First-principles data

With r²SCAN-D4//ωB97X-D3(BJ), we obtain for e + SCl2 → Cl + SCl+ + 2e (dissociative ionization, gas phase) (remark: not checked against measurements) a thermochemical threshold E_th(0 K) of 12.04 eV.

Calculations on the gas-phase DEA reaction ZnHI + e⁻ → ZnI⁻ + H with CCSD(T)//ωB97X-D3(BJ) (remark: not checked against measurements) yield a thermochemical threshold E_th(0 K) of 0.95 eV.